formula  space group  theory  result
MoSi2-type Au2Al  I4/mmm  DFT-PBEsol  resistivity times mean free path, ρλ (in the basal plane) 9.846 10⁻¹⁶ Ω m²; resistivity times mean free path, ρλ (along c) 14.01 10⁻¹⁶ Ω m²
ordered Cd0.5Hg0.5S  P3m1  GW (G0W0@PBE)  calculated smallest direct gap 0.624 eV